Calculated properties

Task: estimate the r²SCAN result for a monoclinic ordered AgAlTe0.5S1.5(001) slab (C2, no. 5).
Answer: E_surf 0.38 J m⁻²

Task: estimate the r2SCAN+rVV10 result for the (213) surface of SrIr2In2 (I4/mmm).
Answer: E_surf 1.37 J m⁻²

Task: estimate the r²SCAN result for the (0001) surface of GdCo3ZnB (P6/mmm).
Answer: E_surf 1.74 J m⁻²

Task: estimate the r²SCAN result for the (221) surface of Ba3Sn5 (Cmcm) (remark: perhaps lowered by a distortion).
Answer: E_surf 0.49 J m⁻²

Q: What does r²SCAN give for an orthorhombic Fe5Co(110) slab (Cmmm, no. 65)?
A: The E_surf is 2.67 J m⁻².

Q: What does r²SCAN give for the (111) surface of SmZnSb2 (C2221)?
A: The E_surf is 0.50 J m⁻².

Task: estimate the r²SCAN result for a monoclinic B4C(11-1) slab (Cm, no. 8) (remark: may be polar).
Answer: E_surf 3.52 J m⁻²

Q: What does r²SCAN give for the (100) surface of Bi2MnScO6 (P21/c)?
A: The E_surf is 0.85 J m⁻².

Q: What does r²SCAN give for the (120) surface of Mg2AuTaO6 (P21/m) (remark: perhaps lowered by a distortion)?
A: The E_surf is 1.11 J m⁻².

Q: What does r²SCAN give for the (021) surface of C49 TiSi2 (Cmcm)?
A: The E_surf is 1.63 J m⁻².

Q: What does r²SCAN give for a trigonal Ba3O2Cl(01-13) slab (P-3m1, no. 164)?
A: The E_surf is 0.27 J m⁻².

Q: What does r²SCAN give for a monoclinic Na2HfTe3(10-1) slab (C2/m, no. 12)?
A: The E_surf is 0.25 J m⁻².